1. sudovikovite (PtSe$_{2}$), under biaxial strain of +2.25% in the (0001) plane, other dimensions fixed: r2SCAN+D3(BJ) average nearest-neighbour interatomic distance 2.537 Å, shortest bond length from Se to its first coordination sphere 2.537 Å, maximum first-shell Se–neighbour separation r$_{max}$ 2.537 Å